We ran transition-state theory on rev-vdW-DF2//r2SCAN+rVV10 on the reaction O-H* + Ru(cymene)(chd) → O-Ru(chd)(cymene·H)* (Ru(cymene)(chd) = (1,3-cyclohexadiene)(p-cymene)ruthenium) on amorphous SiO2 surface bearing 4.1 OH groups per nm² (1.45 nm² supercell, gas pressure 10 Pa) (remark: this method missed its lab check on sticking probabilities; a lower path may exist; one patch of a glass that a learned potential made; the adsorbed and transition states count from slightly different forms of the surface; the product can fall back, so it assumes a further step that takes 1 s; the reference surface relaxed to a lower form; the slab has a lower form; with estimated vibrations) and found that its base-10 logarithm of the per-site net rate in s⁻¹ at 150 °C, assuming no competing reactions is -7.9, its base-10 logarithm of the per-site net rate in s⁻¹ at 250 °C, assuming no competing reactions is -9.5, its base-10 logarithm of the per-site net rate in s⁻¹ at 350 °C, assuming no competing reactions is -10.6 and its base-10 logarithm of the per-site net rate in s⁻¹ at 450 °C, assuming no competing reactions is -11.4.

We ran transition-state theory on HSE06-D3(BJ)//r2SCAN+rVV10 on the reaction O-H* + MoOF4 → O-MoOF3* + HF at a full inhibitor layer of (dimethylamino)trimethylsilane (bound by SiMe3(NMe2) + H* → SiC3H9* + C2H7N; 2.7 per nm²), less one molecule per cell, on amorphous Al2O3 surface bearing 7.2 OH groups per nm² (1.11 nm² supercell, gas pressure 10 Pa) (remark: not checked against measurements; one patch of a glass that a learned potential made; the slab has a lower form; with estimated vibrations) and found that its base-10 logarithm of the per-site net rate in s⁻¹ at 250 °C, assuming no competing reactions is 4.2, its base-10 logarithm of the per-site net rate in s⁻¹ at 400 °C, assuming no competing reactions is 4.1 and its base-10 logarithm of the per-site net rate in s⁻¹ at 550 °C, assuming no competing reactions is 3.7.

We ran transition-state theory on r2SCAN+rVV10 on the reaction MoCl5 → MoCl4* + Cl* at a full inhibitor layer of pyridine (bound by pyridine → pyridine*; 2.5 per nm²), less one molecule per cell, on Ru (0001), bare (1.57 nm² supercell, gas pressure 10 Pa) (remark: not checked against measurements; the product can fall back, so it assumes a further step that takes 1 s; with estimated vibrations) and found that its base-10 logarithm of the per-site net rate in s⁻¹ at 250 °C, assuming no competing reactions is 3.5, its base-10 logarithm of the per-site net rate in s⁻¹ at 400 °C, assuming no competing reactions is 2.9 and its base-10 logarithm of the per-site net rate in s⁻¹ at 550 °C, assuming no competing reactions is 2.5.

When the reaction RuCpEt(CO)2 → Ru(C5H5)Et(CO)* + CO (RuCpEt(CO)2 = dicarbonyl(cyclopentadienyl)(ethyl)ruthenium) at a full inhibitor layer of acetic acid (bound by AcOH + NH2* → C2H3O2* + NH3; 4.3 per nm²) on a-Si3N4 with 4.3 NH2/nm² and 4.3 NH/nm² (1.16 nm² supercell, gas pressure 10 Pa) is calculated with transition-state theory on rev-vdW-DF2//r2SCAN+rVV10 (remark: not checked against measurements; a higher saddle may lie on the way; its edge-sharing tetrahedra may be unusually reactive; no saddle was found; one patch of a glass that a learned potential made; the products lie above the transition state; the slab has a lower form; with estimated vibrations), the base-10 logarithm of the per-site net rate in s⁻¹ at 150 °C, assuming no competing reactions is -31.7, the base-10 logarithm of the per-site net rate in s⁻¹ at 250 °C, assuming no competing reactions is -26.1 and the base-10 logarithm of the per-site net rate in s⁻¹ at 350 °C, assuming no competing reactions is -22.2.

We ran transition-state theory on optB88-vdW//r2SCAN+rVV10 on the reaction SiH2I2 → SiH2I* + I* at a full inhibitor layer of butanethiol (bound by BuSH → C4H9* + S* + ½ H2; 2.7 per nm²) on W (110), bare (1.48 nm² supercell, gas pressure 10 Pa) (remark: not checked against measurements; from a constrained structure, not a true saddle; other bonds change too; the inhibitors move aside, over an unknown barrier; the top may be a constrained point on the way into the layer; with estimated vibrations) and found that its base-10 logarithm of the per-site net rate in s⁻¹ at 250 °C, assuming no competing reactions is -6.2, its base-10 logarithm of the per-site net rate in s⁻¹ at 400 °C, assuming no competing reactions is -5.0 and its base-10 logarithm of the per-site net rate in s⁻¹ at 550 °C, assuming no competing reactions is -4.2.

When the reaction [C2H5O]* + Ru(tmm)(CO)3 → [C2H5O]Ru(tmm)(CO)2* + CO (Ru(tmm)(CO)3 = tricarbonyl(trimethylenemethane)ruthenium) at a full inhibitor layer of ethanol (bound by EtOH + OH* → C2H5O* + H2O; 5.9 per nm²), less one molecule per cell, on amorphous HfO2 surface bearing 6.7 OH groups per nm² (1.19 nm² supercell, gas pressure 10 Pa) is calculated with transition-state theory on r2SCAN+rVV10 (remark: not checked against measurements; a higher saddle may lie on the way; from a constrained structure, not a true saddle; one patch of a glass that a learned potential made; the constraint may raise the top; with estimated vibrations), the base-10 logarithm of the per-site net rate in s⁻¹ at 150 °C, assuming no competing reactions is -32.3, the base-10 logarithm of the per-site net rate in s⁻¹ at 250 °C, assuming no competing reactions is -26.3 and the base-10 logarithm of the per-site net rate in s⁻¹ at 350 °C, assuming no competing reactions is -22.1.